{"formula": "cubic ordered Ga0.125Al0.875P", "sg": "F-43m", "xc": "r2SCAN+rVV10", "calculated energy gap [eV]": 1.86}
{"formula": "TiSnO4", "sg": "Cmmm", "xc": "DD-r2SCANH with spin-orbit coupling", "calculated energy gap [eV]": 3.95}
{"formula": "PbLa2Te4", "sg": "I-42d", "xc": "DD-RSH-CAM with spin-orbit coupling", "calculated energy gap [eV]": 1.28}
{"formula": "Tb3NS3", "sg": "Pnma", "xc": "HSE06", "remark": "4f levels left out", "calculated energy gap [eV]": 2.16}
{"formula": "orthorhombic TlAgTe", "sg": "Pnma", "xc": "HSE06", "calculated energy gap [eV]": 1.11}
{"formula": "orthorhombic MgB2C2", "sg": "Pmmn", "xc": "HSE06", "calculated energy gap [eV]": 1.19}
{"formula": "antiperovskite Sr3PbO", "sg": "Pm-3m", "xc": "HSE06", "remark": "without spin-orbit coupling", "calculated energy gap [eV]": 0.15}
{"formula": "tetragonal K4TeO5", "sg": "P4_2/mnm", "xc": "HSE06", "calculated energy gap [eV]": 3.66}